First-principles data

compound & theory & remark & exchange-mediated step-descent rate per path, 25 °C [s⁻¹] & exchange-mediated step-descent rate per path, 100 °C [s⁻¹] & exchange-mediated step-descent rate per path, 250 °C [s⁻¹] & exchange-mediated step-descent rate per path, 400 °C [s⁻¹] \\
\hline
stepped Ta(110) surface with a single Pt adatom at a close-packed step & transition-state theory on r²SCAN+rVV10 with PBEsol's prefactor & this method missed its lab check on barriers; the program warned about an electronic state; the slab's magnetism may be an artefact; the prefactor is assumed, and may be tenfold off & 0.00078 & 0.87 & 2600 & 220000 \\
one Fe adatom at the A step of Re(0001), the step with a square microfacet & transition-state theory on RPBE with r²SCAN+rVV10's prefactor & the same calculation in r2SCAN+rVV10 missed its lab check on barriers; the prefactor is assumed, and may be tenfold off & 2.5 & 660 & 380000 & 1.3e+07 \\